Computed values

Formula & Case & Theory & Remark & log₁₀(k_−1/s⁻¹), reverse step, per site with θ = 1 for each reacting adsorbate, T = 300 °C \\
\hline
the reaction Ru(cymene)(chd)* + O* → Ru(cyclo[C(C(CH3)2)CHCHC(CH3)CHCH])(chd)* + OH* on Ru(10-11) & chd: 1,3-cyclohexadiene, cymene: p-cymene & harmonic transition-state theory on optB88-vdW//rev-vdW-DF2 & the same calculation in rev-vdW-DF2 missed its lab check on barriers; an adsorbate's ring lies on the surface, and has nearly left its metal & -24.0 \\
reaction Rh(EtCp)(CO)2* + O* → Rh(CO)2* + cyclo[C(CH2CH3)(O)CHCHCHCH]* on Rh(111) & - & harmonic transition-state theory on rev-vdW-DF2 & this method missed its lab check on barriers; a ligand is bound by another atom than usual; the saddle is only one stage's, and another may be higher; DFT didn't follow the whole path & -0.2 \\
dissociation of adsorbed N$_2$H$_4$ into 2 adsorbed NH$_2$ on Ir(111) at a Cp precoverage of 1.9 nm⁻² & surface cell area 1.61 nm² & harmonic transition-state theory on RPBE//rev-vdW-DF2 & the layer rearranges into a lower form than its reference; the layer has a lower arrangement that the search missed & 1.6 \\